Calculated properties

- barium tellurate (BaTeO₄) (space group No. 88): GGA-PBEsol (remark: doubtful) directionally averaged hole effective mass (harmonic mean) 3.041 m_0
- SrTaNb₂C₆ (space group No. 8): GGA-PBE D_calc 6.880 g/cc, average nearest-neighbor distance 1.731 Å, cell parameter a 6.917 Å, lattice parameter b 11.53 Å, unit-cell edge length c 3.356 Å, conventional unit cell angle β 108.3 deg